compound, symmetry, case, method, true compressive stress (at 0.8% compressive strain) [GPa], true compressive stress (at 2% compressive strain) [GPa], true compressive stress (at 4% compressive strain) [GPa], true compressive stress (at 6% compressive strain) [GPa]
PtAl2, #225, "fluorite phase, compressive loading parallel to [111], uniaxial stress condition", RPBE, 0.97, 2.34, 4.86, 7.63